First-principles data

At the DFT (PBE) level, bcc W shows a density of states within about 0.2 eV of the Fermi energy of 0.448 states/eV per atom and a mean magnitude of the group velocity on the Fermi surface of 8.171 10⁵ m/s.
At the DFT (PBEsol) level, TaTi3Si4 (tantalum titanium silicide) [Pmmm, no. 47] (+2.4% isotropic strain within the (100) plane) shows a density of states within about 0.2 eV of the Fermi energy of 0.602 states/eV per atom.
At the GFN1-xTB (tight binding) level, Ge3C [P21/m] shows a density of states within about 0.2 eV of the Fermi energy of 0.266 states/eV per atom.
At the DFT-LDA level, ordered Nb0.5Ta0.5Si [Pmm2, no. 25] ([001] axis strained uniaxially by -3%) shows a density of states within about 0.2 eV of the Fermi energy of 0.396 states/eV per atom and a mean magnitude of the group velocity on the Fermi surface of 6.946 10⁵ m/s.
According to r2SCAN+rVV10, PbWS2Se2 [P2/m, no. 10] (lattice fixed to that of SnWS2Se2) has a density of states within about 0.2 eV of the Fermi energy of 0.316 states/eV per atom.
At the DFT-LDA level, hcp Pd [P63/mmc] shows a density of states within about 0.2 eV of the Fermi energy of 2.348 states/eV per atom and a mean magnitude of the group velocity on the Fermi surface of 2.513 10⁵ m/s.
According to r2SCAN+D3(BJ), HfZrSe3Te [P3m1, no. 156] (-1% isotropic strain within the (0001) plane) has a density of states within about 0.2 eV of the Fermi energy of 0.156 states/eV per atom.
According to DFT (PBEsol), TiTaO4 (titanium tantalum oxide) [P-4m2, no. 115] (at 4.5 gigapascals) has a density of states within about 0.2 eV of the Fermi energy of 0.736 states/eV per atom, a DOS spin polarization near EF of 80.67 % and a largest local spin magnetic moment μ_spin of 0.660 Bohr magnetons.
According to r2SCAN+D3(BJ), SnCuO2 [P4mm] (remark: doubtful) has a density of states within about 0.2 eV of the Fermi energy of 0.292 states/eV per atom.
According to DFT-LDA, Heusler TiCo2Sn (remark: doubtful) has a density of states within about 0.2 eV of the Fermi energy of 0.891 states/eV per atom.
According to r2SCAN meta-GGA, intermetallic Li2HfTa [Pmm2, no. 25] has a density of states within about 0.2 eV of the Fermi energy of 0.591 states/eV per atom and a mean magnitude of the group velocity on the Fermi surface of 4.813 10⁵ m/s.
At the DFT (PBEsol) level, WCu [P4/mmm] shows a density of states within about 0.2 eV of the Fermi energy of 0.762 states/eV per atom and a mean magnitude of the group velocity on the Fermi surface of 5.113 10⁵ m/s.
According to WC, TaNbC2 [P-6m2] (remark: doubtful) has a density of states within about 0.2 eV of the Fermi energy of 0.208 states/eV per atom.
At the DFT-LDA level, Ag2MnGeTe4 [I-42m] (remark: not the ground state) shows a density of states within about 0.2 eV of the Fermi energy of 0.451 states/eV per atom, a DOS spin polarization near EF of 21.55 % and a largest local spin magnetic moment μ_spin of 3.743 Bohr magnetons.
According to DFT (PBE), ScNbSi2 (scandium niobium silicide) [Amm2, no. 38] (lattice fixed to that of ScNbGe2) has a density of states within about 0.2 eV of the Fermi energy of 0.620 states/eV per atom and a mean magnitude of the group velocity on the Fermi surface of 3.553 10⁵ m/s.
According to LDA (VWN), NiTe2 (nickel telluride) [P-3m1, no. 164] (lattice fixed to that of PdTe2) has a density of states within about 0.2 eV of the Fermi energy of 0.544 states/eV per atom and a mean magnitude of the group velocity on the Fermi surface of 5.253 10⁵ m/s.